Q: What does DFT (r2SCAN) give for GaNb₂Ni₃ (101̄2) [P6₃/mmc]?
A: The surface energy per unit area is 2.39 J m⁻².